Computed values

formula; space group; system; method; remark; result
tetragonal BaGaAlTe4; P4/nbm; -; PET-OMat-S+D3(BJ) (machine-learned potential); -; volume 34 Å³ per atom
hexagonal CsSnCO3F; P-6m2; -; PBEsol; -; energy of formation -1.8 eV per atom
AgVF6; C2/m; +1% uniaxial strain along [010]; PBEsol; without LO-TO splitting; top optical phonon 620 cm⁻¹
rhombohedral CdZn3Se2Te2; R3m; +2.25% uniaxial strain along [11-20]; PBEsol; -; "energy relative to the unstrained cell 2.282 meV/atom; uniaxial stress, positive in tension 1.230 GPa"